L12 TiPd$_{3}$, (111) in-plane biaxial strain of +0.75% by HSE06 → Fermi velocity averaged over the Fermi surface 3.104 10⁵ m/s, strain energy 1.995 meV/atom, half-trace of the in-plane stress tensor (compression negative) 2.819 GPa
MoAg (P2$_{1}$/m, monoclinic) by HSE12s+SOC (remark: doubtful) → Fermi velocity averaged over the Fermi surface 5.880 10⁵ m/s
AgSbSn (I4mm, tetragonal) by PBEsol (remark: doubtful) → Fermi velocity averaged over the Fermi surface 8.793 10⁵ m/s
Mg$_{3}$Al (Pm-3m, cubic) by MS0 (remark: doubtful) → Fermi velocity averaged over the Fermi surface 10.34 10⁵ m/s